DFT results

orthorhombic lanthanum indate was studied in HISS, where its calculated bandgap energy E_g from HISS equals 5.19 eV and its calculated HISS minimum direct gap minus fundamental gap equals 0.00 eV.